Calculated properties

Calculations on the (11-20) surface plane of RbCaCO3F (P-6m2) (10.2 Å thick film) with HSE12 yield a calculated minimum vertical band gap of 5.915 eV.
With PBE0, we obtain for Pb_Al in LiZn2AlO4 (I-42m) (1 out of 5) a calculated gap between the highest occupied and lowest unoccupied levels of 1.640 eV, a total spin moment ms of the cell of 1 μ_B and a max. atomic spin moment ms of 0.172 μ_B.
Calculations on the (100) surface plane of CaTl2Br4 (C2/m) (12.2 Å thick film) with r2SCAN+SOC (remark: doubtful: it includes the strain energy of another functional's geometry) yield a γ_surf of 0.08 J/m^2.
Calculations on Cr_Ta in hexagonal ditantalum nitride (P-31m) (1 out of 18) with r2SCAN+rVV10 yield a density of electronic states g(E) within roughly 0.4 eV on either side of the Fermi level of 0.372 states/eV per atom, a spin polarisation of the electronic states near the Fermi level of 15.34 %, a total spin moment ms of the cell of 2.185 μ_B and a max. atomic spin moment ms of 2.236 μ_B.